Computed values

Q: What does r2SCAN+rVV10 give for the ligand transfer F* + SiFCl3 → Cl* + SiF2Cl2, which hands Cl to a top La atom (originally bonded to 9 F) on LaF3 (0001) surface (1.33 nm² surface cell) (remark: other bonds change too)?
A: The length of the new Cl-La bond in the product is 2.92 Å.